Simulation summary

TiPt6Zn (P4/mmm) was studied in DFT (PBEsol), where its calculated VBM–CBM gap equals 0.00 eV.
hexagonal LaPt2Ni3 intermetallic (P6/mmm, #191) was studied in HSE06 hybrid DFT, where its calculated VBM–CBM gap equals 0.00 eV.
orthorhombic Rh5Sn intermetallic (Cmmm, #65) was studied in r2SCAN+SOC, where its calculated VBM–CBM gap equals 0.00 eV.
Within PBEsol+DMFT, L12 CrNi3 (Pm-3m) is found to have a calculated VBM–CBM gap of 0.00 eV.
Within DFT (PBEsol), the (11-20) face of trigonal MgIn6Sn2 intermetallic (P-3m1, #164) (7.8 Å thick film) is found to have a calculated VBM–CBM gap of 0.00 eV.
The (100) face of tetragonal Cu2AgPSe4 (I-42m, #121) (11.4 Å thick film) was studied in DFT (PBEsol), where its calculated VBM–CBM gap equals 0.89 eV.
Within DFT-LDA, rhombohedral iron tin lead oxide FeSnPb2O6 (R3, #146) (remark: doubtful: it relaxed to a cell whose proportions differ from the given one's by over 8%) is found to have a calculated VBM–CBM gap of 0.00 eV.
Within HISS, rhombohedral Al4InP4As (R3m, #160) is found to have a calculated VBM–CBM gap of 2.19 eV.
Within HISS+SOC, the (11-20) face of rhombohedral magnesium hafnium arsenide MgHfAs2 (R-3m, #166) (11.4 Å thick film) is found to have a calculated VBM–CBM gap of 0.49 eV.
Within HSEsol, the (110) face of tetragonal Y4ZnAl3 intermetallic (P4/mmm, #123) (7.5 Å thick film) is found to have a calculated VBM–CBM gap of 0.00 eV.
The (110) surface of Ru4RhPt3 (P4mm) (3.8 Å film) was studied in HSE06 hybrid DFT, where its calculated VBM–CBM gap equals 0.00 eV.
Within DFT (PBEsol), tetragonal Hf2MoPb intermetallic (P4/mmm, #123) is found to have a calculated VBM–CBM gap of 0.00 eV.
orthorhombic Ti3SiO8 (Immm, #71) was studied in HSE06 hybrid DFT, where its calculated VBM–CBM gap equals 3.15 eV.
rhombohedral AsP3 (R3, #146) was studied in DD-r2SCANH, where its calculated VBM–CBM gap equals 1.53 eV.
rhombohedral lithium manganese chloride LiMnCl3 (R-3, #148) was studied in DD-RSH-CAM, where its calculated VBM–CBM gap equals 7.63 eV.
Within HSE06 hybrid DFT, the (110) face of cubic ScIrCoIn intermetallic (F-43m, #216) (8.9 Å thick film) is found to have a calculated VBM–CBM gap of 0.00 eV.